formula; case; method; remark; lowest formation energy plus long-range migration barrier (charge +1) [eV]
interstitial hydrogen in amorphous InGaZnO4 quenched at 3 K/ps; 168-atom sample no. 1, Fermi level at the conduction band minimum, against ½H2; DD-PBE0; "a learned potential made the glass; the activation energy is too high, to judge by measurements; corrected for the glass's own relaxation"; 0.72
interstitial H in amorphous In-Ga-Zn oxide (In:Ga:Zn = 5:1:3); 168-atom sample no. 4, Fermi level at the conduction band minimum, against ½H2; HSE06 (relaxed in HSE06); "a learned potential made the glass; the activation energy is too high, to judge by measurements"; -0.13